First-principles data

Task: estimate the PBEsol on r2SCAN+rVV10 geometries result for a substrate-free ZrO$_2$ film with a thickness of 6 cation layers, cut parallel to the (001) plane of the polar Pca21 crystal (4 H$_2$O added per 27 Å² cell on each of the two surfaces, polar c axis, (+) and (−) faces those of the as-cut slab) (remark: not checked against measurements; the film left that phase as it relaxed, and what it became depends on the search).
Answer: excess energy per surface area (mean of both faces, relative to the crystal and free H2O at 0 K) -1.120 J/m² and energy relative to the bulk monoclinic (P21/c) phase and free H2O at 0 K -258.7 meV per cation

Q: What does one-shot HSE06 on r2SCAN+rVV10 orbitals and geometries give for a free-standing (001) film of 6 cation layers cut from polar orthorhombic (Pca21) HfO2 (polar axis c, with 1 NH3 taken up on each face per 26 Å² cell, faces named by its polarization as cut) (remark: not checked against measurements; the film left that phase as it relaxed, and what it became depends on the search)?
A: The excess energy per surface area (mean of both faces, relative to the crystal and free NH3 at 0 K) is 0.885 J/m² and the energy relative to the bulk monoclinic (P21/c) phase and free NH3 at 0 K is 313.0 meV per cation.

Q: What does LDA on r2SCAN+rVV10 geometries give for a substrate-free Hf$_{0.5}$Zr$_{0.5}$O$_2$ film with a thickness of 6 cation layers, cut parallel to the (001) plane of the polar Pca21 crystal (polar axis: c, cation order: alternating Hf/Zr planes, H$_2$O uptake per face: 3 per 26 Å² cell, face labels: by as-cut polarization) (remark: not checked against measurements; the film left that phase as it relaxed, and what it became depends on the search)?
A: The excess energy per surface area (mean of both faces, relative to the crystal and free H2O at 0 K) is -0.931 J/m² and the energy relative to the bulk monoclinic (P21/c) phase and free H2O at 0 K is -212.2 meV per cation.